DFT results

With HSE06 hybrid DFT, we obtain for Cu2MnGeSe4 (space group Pmn21) a volume of 22.8 Å³ per atom.

Calculations on monoclinic Rb3BaGd2Lu2O7N (space group #8) with HSE06 hybrid DFT yield a theoretical band-gap energy (incl. SOC) of 2.72 eV.

Calculations on tetragonal KIrGe (space group #129) with r²SCAN+rVV10 yield a D_calc of 7.16 g/cm3, a cohesive energy (E_coh) of 4.23 eV per atom and a Fermi-level density of states of 0.333 per eV per atom.

Calculations on triclinic Cu9O8(O2) (space group #2) with r²SCAN+U+rVV10 yield a volume of 10.4 Å³ per atom.